Computed values

According to r2SCAN+D4, the AsBaTl (11-20) surface in P3m1, No. 156 (film thickness 9.2 Å) has an ionization energy of 3.50 eV.